DFT results

When CSi3 (P-4m2) is calculated with DFT-PBE, the N(E) within ~0.2 eV of E_F is 0.139 states/eV per atom.
We ran DFT-PBE on the Pt-Cu compound PtCu3 (C2/m) ([100], [010] shear strain component = +2.25%) and found that its N(E) within ~0.2 eV of E_F is 0.367 states/eV per atom and its average Fermi velocity is 6.659 10⁵ m/s.